Simulation summary

Within binary-encounter-Bethe (BEB) theory on G0W0 levels//ωB97X-D3(BJ), gaseous RhH(CO)2 (name: dicarbonylhydridorhodium) (remark: not checked against measurements) is found to have a peak electron-impact total ionization cross section (TICS) of 13.4 Å² and an E(σ_max) for electron-impact ionization of 82 eV.